Calculated properties

With DFT-HSE06, we obtain for a Hf-on-Al substitution neighboring a Mg-on-Al substitution in AlN (energetically preferred configuration in each charge state) (remark: its two charges lie on unlike sites or axes; not checked against measurements) a (+1/0) charge transition level above the VBM at -1.5% hydrostatic volume change of 0.217 eV, a (+1/0) charge transition level above the VBM at +1.5% hydrostatic volume change of 0.254 eV, a (+1/0) charge transition level above the VBM at -2% biaxial strain in the (001) plane of 0.329 eV, a (+1/0) charge transition level above the VBM at +2% biaxial strain in the (001) plane of 0.126 eV, a CTL (+1/0) from the valence band edge at -1% strain, [100] uniaxial loading, most favourable orientation of 0.255 eV and a CTL (+1/0) from the valence band edge at +1% strain, [100] uniaxial loading, most favourable orientation of 0.208 eV.
With DFT-HSE06, we obtain for a native C interstitial neighboring an interstitial F atom in 4H-CSi (energetically preferred configuration in each charge state) (remark: the spin is unsure; not checked against measurements) a (-1/-2) charge transition level above the VBM at -1.5% hydrostatic volume change of 2.620 eV, a (-1/-2) charge transition level above the VBM at +1.5% hydrostatic volume change of 2.595 eV, a (-1/-2) charge transition level above the VBM at -2% biaxial strain in the (001) plane of 2.671 eV, a (-1/-2) charge transition level above the VBM at +2% biaxial strain in the (001) plane of 2.435 eV, a CTL (-1/-2) from the valence band edge at -1% strain, [100] uniaxial loading, most favourable orientation of 2.572 eV and a CTL (-1/-2) from the valence band edge at +1% strain, [100] uniaxial loading, most favourable orientation of 2.583 eV.
Calculations on an Al-on-Si substitution neighboring an Al-on-Si substitution in HfO₄Si (space group I4₁/amd, #141) (energetically preferred configuration in each charge state) with DFT-HSE06 (remark: the pair may not be bound; not checked against measurements) yield a (0/-2) charge transition level above the VBM at -1.5% hydrostatic volume change of 1.231 eV, a (0/-2) charge transition level above the VBM at +1.5% hydrostatic volume change of 1.177 eV, a (0/-2) charge transition level above the VBM at -2% biaxial strain in the (001) plane of 1.271 eV, a (0/-2) charge transition level above the VBM at +2% biaxial strain in the (001) plane of 1.148 eV, a CTL (0/-2) from the valence band edge at -1% strain, [100] uniaxial loading, most favourable orientation of 1.227 eV and a CTL (0/-2) from the valence band edge at +1% strain, [100] uniaxial loading, most favourable orientation of 1.201 eV.
Calculations on Ca on Y's site next to Ge on Y's site in cubic Y2O3 (space group Ia-3) (in its lowest form at each charge) with DFT-HSE06 (remark: the supercell may bias an open shell's anisotropy; not checked against measurements) yield a (+2/+1) charge transition level above the VBM at -1.5% hydrostatic volume change of 0.481 eV, a (+2/+1) charge transition level above the VBM at +1.5% hydrostatic volume change of 0.579 eV, a defect level (+2/+1) above Ev with -2% biaxial strain in the (001) plane, in the energetically preferred orientation of 0.512 eV, a defect level (+2/+1) above Ev with +2% biaxial strain in the (001) plane, in the energetically preferred orientation of 0.552 eV, a CTL (+2/+1) from the valence band edge at -1% strain, [110] uniaxial loading, most favourable orientation of 0.517 eV and a CTL (+2/+1) from the valence band edge at +1% strain, [110] uniaxial loading, most favourable orientation of 0.523 eV.
With DFT-HSE06, we obtain for C on O's site next to Mg on Si's site in α-quartz SiO2 (space group P3221) (in its lowest form at each charge) (remark: the spin is unsure; the supercell may bias an open shell's anisotropy; depends on the cell's size; its two charges lie on unlike sites or axes; not checked against measurements) a (0/-1) charge transition level above the VBM at -1.5% hydrostatic volume change of 5.087 eV, a (0/-1) charge transition level above the VBM at +1.5% hydrostatic volume change of 5.024 eV, a (0/-1) charge transition level above the VBM at -2% biaxial strain in the (001) plane of 5.100 eV, a CTL (0/-1) from the valence band edge at -1% strain, [100] uniaxial loading, most favourable orientation of 5.077 eV and a CTL (0/-1) from the valence band edge at +1% strain, [100] uniaxial loading, most favourable orientation of 5.047 eV.
Calculations on a Ta-on-Hf substitution neighboring an Y-on-Hf substitution in baddeleyite-type HfO₂ (energetically preferred configuration in each charge state) with DFT-HSE06 (remark: the supercell may bias an open shell's anisotropy; not checked against measurements) yield a (+1/0) charge transition level above the VBM at -1.5% hydrostatic volume change of 0.309 eV, a (+1/0) charge transition level above the VBM at +1.5% hydrostatic volume change of 0.317 eV, a (+1/0) charge transition level above the VBM at -2% biaxial strain in the (001) plane of 0.324 eV, a (+1/0) charge transition level above the VBM at +2% biaxial strain in the (001) plane of 0.340 eV, a Fermi level above EV at which the stable charge state changes between +1 and 0, at -1% strain under uniaxial stress along [100] of 0.314 eV and a Fermi level above EV at which the stable charge state changes between +1 and 0, at +1% strain under uniaxial stress along [100] of 0.299 eV.
With DFT-HSE06, we obtain for a Cl-on-O substitution neighboring a La-on-Zr substitution in monoclinic O₂Zr (energetically preferred configuration in each charge state) (remark: its two charges lie on unlike sites or axes; not checked against measurements) a (+2/0) charge transition level above the VBM at -1.5% hydrostatic volume change of 0.723 eV, a (+2/0) charge transition level above the VBM at +1.5% hydrostatic volume change of 0.793 eV, a (+2/0) charge transition level above the VBM at +2% biaxial strain in the (001) plane of 0.632 eV, a Fermi level above EV at which the stable charge state changes between +2 and 0, at -1% strain under uniaxial stress along [100] of 0.744 eV and a Fermi level above EV at which the stable charge state changes between +2 and 0, at +1% strain under uniaxial stress along [100] of 0.768 eV.
With DFT-HSE06, we obtain for a F-on-N substitution neighboring a Fe-on-Ga substitution in GaN (energetically preferred configuration in each charge state) (remark: not checked against measurements) a (+2/+1) charge transition level above the VBM at -1.5% hydrostatic volume change of 1.070 eV, a (+2/+1) charge transition level above the VBM at +1.5% hydrostatic volume change of 1.052 eV, a (+2/+1) charge transition level above the VBM at -2% biaxial strain in the (001) plane of 1.005 eV, a (+2/+1) charge transition level above the VBM at +2% biaxial strain in the (001) plane of 0.962 eV, a CTL (+2/+1) from the valence band edge at -1% strain, [100] uniaxial loading, most favourable orientation of 1.012 eV and a CTL (+2/+1) from the valence band edge at +1% strain, [100] uniaxial loading, most favourable orientation of 1.030 eV.
With DFT-HSE06, we obtain for a Ga-on-Hf substitution neighboring a W-on-Hf substitution in HfO₄Zr (space group Pc, #7) (ordered alloy, lowest-energy configuration for each charge state) (remark: the supercell may bias an open shell's anisotropy; not checked against measurements) a (+1/0) charge transition level above the VBM at -1.5% hydrostatic volume change of 3.346 eV, a (+1/0) charge transition level above the VBM at +1.5% hydrostatic volume change of 3.343 eV, a (+1/0) charge transition level above the VBM at -2% biaxial strain in the (001) plane of 3.329 eV, a Fermi level above EV at which the stable charge state changes between +1 and 0, at -1% strain under uniaxial stress along [100] of 3.294 eV and a Fermi level above EV at which the stable charge state changes between +1 and 0, at +1% strain under uniaxial stress along [100] of 3.384 eV.
With DFT-HSE06, we obtain for a Hf-on-Al substitution neighboring an interstitial H atom in theta-Al₂O₃ (energetically preferred configuration in each charge state) (remark: the supercell may bias an open shell's anisotropy; not checked against measurements) a (0/-1) charge transition level above the VBM at -1.5% hydrostatic volume change of 6.189 eV, a (0/-1) charge transition level above the VBM at +1.5% hydrostatic volume change of 6.130 eV, a (0/-1) charge transition level above the VBM at -2% biaxial strain in the (001) plane of 6.057 eV, a (0/-1) charge transition level above the VBM at +2% biaxial strain in the (001) plane of 6.268 eV, a Fermi level above EV at which the stable charge state changes between 0 and -1, at -1% strain under uniaxial stress along [100] of 6.114 eV and a Fermi level above EV at which the stable charge state changes between 0 and -1, at +1% strain under uniaxial stress along [100] of 6.205 eV.
Calculations on a vacancy of Ga next to interstitial H in zinc-blende GaAs (space group F-43m) (in its lowest form at each charge) with DFT-HSE06 yield a (-1/-2) charge transition level above the VBM at -1.5% hydrostatic volume change of 0.455 eV, a (-1/-2) charge transition level above the VBM at +1.5% hydrostatic volume change of 0.480 eV, a defect level (-1/-2) above Ev with -2% biaxial strain in the (001) plane, in the energetically preferred orientation of 0.442 eV, a defect level (-1/-2) above Ev with +2% biaxial strain in the (001) plane, in the energetically preferred orientation of 0.387 eV, a CTL (-1/-2) from the valence band edge at -1% strain, [110] uniaxial loading, most favourable orientation of 0.424 eV and a CTL (-1/-2) from the valence band edge at +1% strain, [110] uniaxial loading, most favourable orientation of 0.455 eV.
Calculations on a N-on-O substitution neighboring a Na-on-Mg substitution in MgO (energetically preferred configuration in each charge state) with DFT-HSE06 (remark: the supercell may bias an open shell's anisotropy; not checked against measurements) yield a (+3/0) charge transition level above the VBM at -1.5% hydrostatic volume change of 0.699 eV, a (+3/0) charge transition level above the VBM at +1.5% hydrostatic volume change of 0.875 eV, a defect level (+3/0) above Ev with -2% biaxial strain in the (001) plane, in the energetically preferred orientation of 0.629 eV, a defect level (+3/0) above Ev with +2% biaxial strain in the (001) plane, in the energetically preferred orientation of 0.958 eV, a CTL (+3/0) from the valence band edge at -1% strain, [110] uniaxial loading, most favourable orientation of 0.729 eV and a CTL (+3/0) from the valence band edge at +1% strain, [110] uniaxial loading, most favourable orientation of 0.791 eV.